formula  space group  system  theory  remark  result
orthorhombic Ag2GeO3  Cmc2_1  -  MS-PBEl  doubtful: the gap is so narrow that the bands may be crossed or inverted  calculated smallest direct gap 0.317 eV
(11-20) rhombohedral ordered Mg0.2Cd0.8Te surface  R3m  4.6 Å film  PBEsol+D3  -  ionization energy 5.49 eV
cubic Pd3Te4  Fd-3m  sulfur incorporated on the tellurium sublattice (S_{Te}), 12.5% S  HSE12s  -  density of states within about 0.4 eV of the Fermi level 0.427 states/eV per atom
(11-20) rhombohedral Bi2AsS surface  R-3m  8.0 Å film  TM  -  density of states within about 0.2 eV of the Fermi level 0.390 states/eV per atom
LiAgCuPS4  Aem2  -  PET-OMat-S+D3(BJ) (machine-learned potential)  -  bulk modulus 60 GPa
In  I4/mmm  -  DFT (LDA)  -  density of states within about 0.4 eV of the Fermi level 0.420 states/eV per atom
(0001) hexagonal TbH3O3 surface  -  3.5 Å film  DFT-PBEsol  -  largest spin moment on one atom 5.820 μB
(010) monoclinic KCN surface  Cc  6.5 Å film  DFT-PBEsol  -  surface energy 0.19 J/m²
(100) orthorhombic Ga2MnWO8 surface  Cmmm  9.5 Å film  MACE-MPA-0 (machine-learned potential)  -  surface energy 1.36 J/m²
Fe4PtNi3  R3m  (11-20) surface, 6.4 Å film  DFT-PBEsol  -  mean distance to the nearest neighbour 2.400 Å; distance between the film's outermost nuclei 5.444 Å; shortest distance between two atoms 2.299 Å
(101) tetragonal IrPtSn4 surface  P4/mmm  14.8 Å film  DFT-HSE06  -  work function 4.33 eV
MgAuP  P3m1  (11-20) surface, 4.1 Å film  MACE-MPA-0 (machine-learned potential)  -  surface energy 0.50 J/m²